First-principles data

crystal; space group; case; functional; remark; result
VFeRh14; No. 123; neutral Rh monovacancy (v_Rh) (site 1 of 5), 32-atom cell; r2SCAN meta-GGA; -; "mean outward shift of the defect site's first shell of neighbours -0.024 Å; largest shift of a host atom 0.027 Å"
SrAg5Se4; No. 71; neutral Se monovacancy (VSe) (4-fold site), 30-atom cell, from the pure elements; DFT-LDA; doubtful: it includes the strain energy of another functional's geometry; formation energy 1.8 eV
GeSi5; P2/c; -; r2SCAN+rVV10; -; formation energy 0.0 eV per atom
ordered Cu2Te0.5Se2.5; No. 59; neutral Se monovacancy (VSe) (next to 4 Cu), 40-atom cell, from the pure elements; HSE06 hybrid DFT; doubtful: it includes the strain energy of another functional's geometry; formation energy 0.2 eV
CsHPtF6; No. 5; Fe dopant on a Pt site (FePt), 1 in 4; HISS; doubtful; calculated widest gap near the Fermi level 2.333 eV
Ti2InN; No. 194; Fe dopant on a Ti site (FeTi), 1 in 16; SevenNet-0 (machine-learned potential); -; substitution energy 2.2 eV
CaRhSi; No. 129; -; HSE06 hybrid DFT; doubtful: it includes the strain energy of another functional's geometry; formation energy -0.9 eV per atom
Rh2InSn (100); No. 139; 6.5 Å film; WC; -; work function 4.4 eV
Zr2TiS6; C2/m; sheet, 1 layer; rVV10; -; cleavage energy 0.4 J/m²
Ni2PtF8; -; (001) slab, about 8 Å thick (on the ordered crystal's own axes), with Br for the outermost F; HISS; -; largest spin moment on one atom 1.794 μB
La5Sn3Cl; No. 193; -; DFT (PBEsol); doubtful: the average over energy may be far from the value at the Fermi level itself, and can even change the other way; density of states within about 0.4 eV of the Fermi level 0.847 states/eV per atom
RuIr; Pmma; -; r2SCAN meta-GGA; -; volume 14 Å³ per atom
RhAuGa3; C2/m; (110) surface, 8.7 Å film; r2SCAN meta-GGA; -; work function 4.6 eV
HfTaNi6; P-6m2; Al substituting for Ni (site 1 of 2), 1 in 18; r2SCAN meta-GGA; -; density of states within about 0.4 eV of the Fermi level 0.538 states/eV per atom
TiIr2RhAl4; No. 166; -; DFT (PBEsol); not the ground state; formation energy -0.8 eV per atom
NiAs-type TiSe; -; S dopant on a Se site (SSe), 1 in 18; r2SCAN meta-GGA; -; "lattice constant a 3.423 Å; lattice constant c 6.719 Å; mean distance from the doped site to its 6 nearest neighbours 2.481 Å; change in volume per atom -0.641 %"
YScTa2O8; No. 5; N dopant on an O site (NO) (site 4 of 4), 1 in 16; MACE-MPA-0+D3(BJ) (machine-learned potential); -; substitution energy 4.8 eV
HfTeSe4; C2/m; sheet, 2 layers; r2SCAN+D3(BJ); doubtful; electron effective mass 0.16 electron masses
Ag2CdGeSe2Te2 (110); No. 42; 15.3 Å film; HSE06 hybrid DFT; -; ionization energy 5.6 eV
PdCrO4; Cmmm; -; TM; -; "density of states within about 0.2 eV of the Fermi level 0.402 states/eV per atom; spin polarisation near the Fermi level 75.06 %; largest spin moment on one atom 1.917 μB"
TaCoAl5; No. 123; Ru dopant on a Co site (RuCo), 1 in 4; r2SCAN+rVV10; -; density of states within about 0.4 eV of the Fermi level 0.423 states/eV per atom
BaSbAs (010); No. 11; 8.5 Å film; r2SCAN meta-GGA; doubtful; density of states within about 0.2 eV of the Fermi level 0.422 states/eV per atom
YSc3CNS2; C2/m; -; HSE06 hybrid DFT; -; calculated band gap 0.0 eV
MgScHf; P4/nmm; (100) surface, 6.3 Å film; r2SCAN meta-GGA; -; calculated band gap 0.0 eV